{"compound": "orthorhombic GeSe", "system": "point defect Cu(i)", "method": "r²SCAN+rVV10", "distance from the Cu atom to its nearest neighbour, Ge (charge +1) [Å]": 2.31, "distance from the Cu atom to its nearest neighbour, Ge (charge -1) [Å]": 2.31}